With DFT-HSE06, we obtain for Ca₈AuP₅ (I4̄) a computed min. direct gap of 1.86 eV, a computed band gap with SOC of 1.42 eV and a computed smallest same-k valence-to-conduction gap with SOC of 1.61 eV.
Calculations on Na5Gd4Si4O16F (I-4) with DFT-HSE06 yield a computed min. direct gap of 6.55 eV.
Calculations on CsK₂Sb (Fm3̄m) with GW (G₀W₀@r2SCAN) yield a computed min. direct gap of 2.23 eV, a QP renormalization factor Z_VBM of 0.75, a renormalisation factor Z at the conduction-band minimum of 0.79, a computed band gap with SOC of 2.07 eV and a computed smallest same-k valence-to-conduction gap with SOC of 2.07 eV. When CsK2Sb (Fm-3m) is measured, the band gap is 1.0 eV (cubic, p-type photocathode) and the band gap is 1.0 eV.
With DFT-HSE06, we obtain for CsInCl₂F₂ (P4/mmm) a computed min. direct gap of 5.08 eV and a computed band gap with SOC of 5.02 eV.
With DFT-HSE06, we obtain for BaSrSn (Pnma) a computed min. direct gap of 0.54 eV, a computed band gap with SOC of 0.33 eV and a computed smallest same-k valence-to-conduction gap with SOC of 0.53 eV.
Calculations on β-UO₂(OH)₂ with r2SCAN+rVV10 yield a computed min. direct gap of 2.92 eV and a computed band gap with SOC of 2.43 eV.
With DFT-HSE06, we obtain for Zr₃IBr₇ (P3m1) a computed min. direct gap of 1.45 eV and a computed band gap with SOC of 1.38 eV.
Calculations on EuSc₃S₆ (P2₁/m) with DFT-HSE06 yield a computed min. direct gap of 0.08 eV.